{"formula": "amorphous Sb22Ge5Te73", "xc": "r²SCAN with HSE06's shift", "remark": "a learned potential made the glass; this method failed a lab check: Tauc gap, between like materials", "calculated Tauc gap [eV]": 0.639}
{"formula": "a-HfO₂-TiO₂ (50 mol% TiO₂, balance HfO₂)", "xc": "r²SCAN with HSE06's shift", "remark": "a learned potential made the glass", "calculated Tauc gap [eV]": 4.20, "refractive index at 633 nm": 2.251}
{"formula": "amorphous Zr71Ti14Al9Hf6 oxide", "xc": "r²SCAN with HSE06's shift", "remark": "a learned potential made the glass", "calculated Tauc gap [eV]": 4.51, "refractive index at 633 nm": 2.204}
{"formula": "a-Nb₂O₅-La₂O₃-ZrO₂ (molar ratio 42.4:27.1:30.5)", "xc": "r²SCAN with HSE06's shift", "remark": "a learned potential made the glass", "calculated Tauc gap [eV]": 4.57, "refractive index at 633 nm": 2.102}
{"formula": "a-Al₂O₃-HfO₂-SiO₂ (molar ratio 22.7:44.2:33.1)", "xc": "r²SCAN with HSE06's shift", "remark": "a learned potential made the glass", "calculated Tauc gap [eV]": 5.82, "refractive index at 633 nm": 1.793}
{"formula": "amorphous Al74Y18Hf8 oxide", "xc": "r²SCAN with HSE06's shift", "remark": "a learned potential made the glass", "calculated Tauc gap [eV]": 5.85, "refractive index at 633 nm": 1.787}
{"formula": "amorphous Al55Zr34Ba11 oxide", "xc": "r²SCAN with HSE06's shift", "remark": "a learned potential made the glass", "calculated Tauc gap [eV]": 5.52, "refractive index at 633 nm": 1.856}
{"formula": "amorphous Hf53Al47 oxynitride with 20% N", "xc": "r²SCAN with HSE06's shift", "remark": "a learned potential made the glass", "calculated Tauc gap [eV]": 4.18, "refractive index at 633 nm": 2.061}